Cd2Hg3Zn3Te8 (P3m1)
functional: PBEsol
volume per atom: 31.9 Å3/atom

Cs2SI4Br2 (I4/mmm)
functional: PBEsol
enthalpy of formation: -0.92 eV atom⁻¹

GaAlP2 (Cm)
functional: GFN1-xTB (tight binding)
volume per atom: 21.9 Å3/atom

ZrTiNbPd (Cmm2)
functional: HSE06
density of electronic states g(E) within roughly 0.4 eV on either side of the Fermi level: 0.714 states/eV per atom

Cu3Au-type MnNi3
functional: MEAM (force field)
remark: without LO-TO splitting
highest phonon wavenumber at q = 0 (without LO–TO splitting): 318 cm-1

Ge4RuP4 (P1), (001) in-plane biaxial strain of +3%
functional: PBEsol
remark: without LO-TO splitting
highest phonon wavenumber at q = 0 (without LO–TO splitting): 398 cm-1

Zn4AsPN6 (Cm), +2% biaxial strain in (010), no Poisson relaxation
functional: PBEsol
lowest optical phonon frequency at Γ (imaginary shown as negative): 120.4 cm-1
ε∞ (isotropic average): 6.055
zero-frequency electronic refractive index (directional average): 2.461

Ta3Au2 (I4/mmm)
functional: optB86b-vdW
volume per atom: 17.5 Å3/atom

Sr2AlNbO6 (Fm-3m), +1.5% [111] uniaxial strain
functional: r2SCAN+D3(BJ)+SOC
volume per atom: 11.8 Å3/atom

ordered Sr0.75Ca0.25O (Pm-3m), +0.5% [001] uniaxial strain
functional: PBEsol
volume per atom: 16.2 Å3/atom

Cd3SSe2 (C2/m)
functional: r2SCAN
volume per atom: 22.1 Å3/atom

MoAs (P-6m2), -1% uniaxial strain along [0001]
functional: r2SCAN
average transverse strain: 0.353 %

Hf2Nb2CN3 (Pmm2)
functional: WC
density of electronic states g(E) within roughly 0.2 eV on either side of the Fermi level: 0.326 states/eV per atom

KRb2VO4 (I-42m), P = 2.5 GPa
functional: r2SCAN
unit-cell parameter a: 6.738 Å
lattice parameter c: 6.762 Å
theoretical density: 3.515 g cm⁻³
nearest-neighbor distance averaged over all atoms: 2.085 Å
average Rb-site bond length (4 nearest neighbors): 2.671 Å

LiIrTe2 (P-3m1)
functional: HSE06
calculated smallest valence-to-conduction band gap at the same k-point: 1.054 eV
hole effective mass mh* harmonically averaged over directions: 0.359 m0

ordered Hf0.5Zr1.5Ni (P4mm)
functional: r2SCAN
theoretical density: 8.607 g cm⁻³
nearest-neighbor distance averaged over all atoms: 2.773 Å
unit-cell parameter a: 3.212 Å
lattice parameter c: 10.65 Å
average Ni-site bond length (12 nearest neighbors): 2.925 Å

Li3Al (Fm-3m)
functional: HSE06
lowest optical phonon frequency at Γ (imaginary shown as negative): 247.4 cm-1

In3Ga2As4P (R3m)
functional: r2SCAN
remark: doubtful: the gap is so narrow that the bands may be inverted
hole effective mass mh* harmonically averaged over directions: 0.060 m0

MgGaAl (Imma)
functional: r2SCAN+SOC
volume per atom: 18.2 Å3/atom

ordered Ta0.5Nb0.5Co3 (P4/mmm)
functional: MACE-MPA-0 (machine-learned potential)
remark: without LO-TO splitting
highest phonon wavenumber at q = 0 (without LO–TO splitting): 240 cm-1

CuAgMnSbS4 (I-4)
functional: r2SCAN+rVV10
remark: doubtful: it includes the strain energy of another functional's geometry
enthalpy of formation: -0.44 eV atom⁻¹

ordered Sn0.25Ge0.125Si0.625 (Cmm2)
functional: HSEsol+SOC
volume per atom: 23.2 Å3/atom

LiNa2SbSeS3 (Cm)
functional: r2SCAN
lowest optical phonon frequency at Γ (imaginary shown as negative): 44.10 cm-1
ε∞ (isotropic average): 4.543
zero-frequency electronic refractive index (directional average): 2.131

TaAgCu2 (Fm-3m)
functional: PET-MAD-S 1.6 (machine-learned potential)
c44: 105.2 GPa
Poisson's ratio (Hill): 0.322